rev-vdW-DF2 predicts that an atomically thin sheet of Ge1 Se1 Sn1 Te1 (Pm) (1-layer) has a cleavage energy of 0.54 J/m2.